Computed values

[DFT-r2SCAN] CaCo2SiP (space group I4mm), Rh substituting for Co, 1 in 10: a-axis lattice constant = 3.829 Å, c = 9.795 Å, average distance from the dopant site to its 4 nearest neighbors = 2.323 Å, lattice volume change on a per-atom basis = 1.451 %
[DFT-r2SCAN] MoPt3Pd3 (0001) surface (space group No. 176), 11.2 Å film: N(E) within ~0.2 eV of E_F = 0.783 states/eV per atom
[DFT-PBEsol] ordered Mg0.5Hg0.5Te (space group No. 31), Cd atom occupying a Hg lattice site, 1 in 8: ΔE_sub = -0.5 eV
[DFT-PBEsol] SrGa2Te4 (space group Cccm), Ba substituting for Sr, 1 in 4: ΔE_sub = -0.3 eV
[DFT-PBEsol] Ta2Fe3Ni (space group No. 166): N(E) within ~0.4 eV of E_F = 1.065 states/eV per atom, spin polarization ratio near the Fermi energy = 6.75 %, maximum spin magnetic moment on a single atom = 1.210 Bohr magnetons
[r2SCAN+D3(BJ)] ordered BiSeCl0.5I0.5 (space group No. 156), Mg atom occupying a Bi lattice site (6-fold site), 1 in 8: a-axis lattice constant = 4.119 Å, c = 12.72 Å, average distance from the dopant site to its 6 nearest neighbors = 2.675 Å, lattice volume change on a per-atom basis = -3.333 %
[DFT-HSE06] Ga4Al2PSb3As2 (space group No. 1): calculated energy band gap = 0.8 eV
[HSE12s] Sc2RhGa3 (10-10) surface (space group No. 194), 13.6 Å film: N(E) within ~0.2 eV of E_F = 0.428 states/eV per atom
[DFT-PBEsol] PdTeI2, nanosheet: E_vac − E_CBM = 5.3 eV
[DFT-r2SCAN] Cr12IrRh3 (space group No. 202): theoretical density = 9.652 g/cm3, avg. NN distance r_NN = 2.361 Å, a-axis lattice constant = 9.182 Å, mean interatomic distance between iridium and its 12 nearest neighbouring atoms = 2.570 Å, mean interatomic distance between rhodium and its 12 nearest neighbouring atoms = 2.565 Å
[DFT-PBEsol] CuAl5, film with its surfaces parallel to the (110) planes, about 9 Å thick ({111} on the underlying cubic axes), with Mg for the outermost Al: work function Φ = 3.7 eV
[sX-LDA] NaCl-type BaPo (110) surface, 5.0 Å film: calculated energy band gap = 2.3 eV